{"formula": "Zn2AlPN4", "sg": "#31", "xc": "a calculation of effective masses (r2SCAN on HSE06's structure, without spin-orbit coupling)", "magnitude of the exchange splitting of the conduction band edge [eV]": 0.00, "splitting between the lowest and next conduction bands at the conduction band minimum [eV]": 1.98, "smallest energy separation to the next band among states near the valence band maximum [eV]": 0.21, "hole effective mass in the lightest direction [m_0]": 0.54, "largest principal effective mass of holes [m_0]": 6.46, "magnitude of the exchange splitting of the valence band edge [eV]": 0.00}
{"formula": "Sr2H2O", "sg": "#164", "xc": "a calculation of effective masses (r2SCAN on HSE06's structure, without spin-orbit coupling)", "magnitude of the exchange splitting of the conduction band edge [eV]": 0.00, "splitting between the lowest and next conduction bands at the conduction band minimum [eV]": 3.19, "smallest energy separation to the next band among states near the valence band maximum [eV]": 1.41, "hole effective mass in the lightest direction [m_0]": 0.68, "largest principal effective mass of holes [m_0]": 0.80, "magnitude of the exchange splitting of the valence band edge [eV]": 0.00}
{"formula": "Zn3Se2Cl2", "sg": "#115", "xc": "a calculation of effective masses (r2SCAN on HSE06's structure, without spin-orbit coupling)", "magnitude of the exchange splitting of the conduction band edge [eV]": 0.00, "splitting between the lowest and next conduction bands at the conduction band minimum [eV]": 1.24, "smallest energy separation to the next band among states near the valence band maximum [eV]": 0.00, "hole effective mass in the lightest direction [m_0]": 0.64, "largest principal effective mass of holes [m_0]": 7.18, "magnitude of the exchange splitting of the valence band edge [eV]": 0.00}
{"formula": "rutile GeO2", "xc": "a calculation of effective masses (r2SCAN on HSE06's structure, without spin-orbit coupling)", "magnitude of the exchange splitting of the conduction band edge [eV]": 0.00, "splitting between the lowest and next conduction bands at the conduction band minimum [eV]": 4.14, "smallest energy separation to the next band among states near the valence band maximum [eV]": 0.72, "hole effective mass in the lightest direction [m_0]": 1.22, "largest principal effective mass of holes [m_0]": 1.90, "magnitude of the exchange splitting of the valence band edge [eV]": 0.00}
{"formula": "SnP2O7", "sg": "#176", "xc": "a calculation of effective masses (r2SCAN on HSE06's structure, without spin-orbit coupling)", "magnitude of the exchange splitting of the conduction band edge [eV]": 0.00, "splitting between the lowest and next conduction bands at the conduction band minimum [eV]": 0.90, "smallest energy separation to the next band among states near the valence band maximum [eV]": 0.00, "hole effective mass in the lightest direction [m_0]": 1.80, "largest principal effective mass of holes [m_0]": 7.77, "magnitude of the exchange splitting of the valence band edge [eV]": 0.00}
{"formula": "Bi2(SeO3)2(SeO4)", "sg": "#15", "xc": "a calculation of effective masses (r2SCAN on HSE06's structure, without spin-orbit coupling)", "magnitude of the exchange splitting of the conduction band edge [eV]": 0.00, "splitting between the lowest and next conduction bands at the conduction band minimum [eV]": 0.25, "smallest energy separation to the next band among states near the valence band maximum [eV]": 0.00, "hole effective mass in the lightest direction [m_0]": 4.85, "largest principal effective mass of holes [m_0]": 14.83, "magnitude of the exchange splitting of the valence band edge [eV]": 0.00}
{"formula": "lutetium tin oxide Lu2Sn2O7", "sg": "#227", "xc": "a calculation of effective masses (r2SCAN on HSE06's structure, without spin-orbit coupling)", "magnitude of the exchange splitting of the conduction band edge [eV]": 0.00, "splitting between the lowest and next conduction bands at the conduction band minimum [eV]": 2.05, "smallest energy separation to the next band among states near the valence band maximum [eV]": 0.00, "hole effective mass in the lightest direction [m_0]": 1.89, "largest principal effective mass of holes [m_0]": 1.89, "magnitude of the exchange splitting of the valence band edge [eV]": 0.00}
{"formula": "Li2InPO2N2", "sg": "#31", "xc": "a calculation of effective masses (r2SCAN on HSE06's structure, without spin-orbit coupling)", "magnitude of the exchange splitting of the conduction band edge [eV]": 0.00, "splitting between the lowest and next conduction bands at the conduction band minimum [eV]": 1.62, "smallest energy separation to the next band among states near the valence band maximum [eV]": 0.00, "hole effective mass in the lightest direction [m_0]": 0.92, "largest principal effective mass of holes [m_0]": 3.36, "magnitude of the exchange splitting of the valence band edge [eV]": 0.00}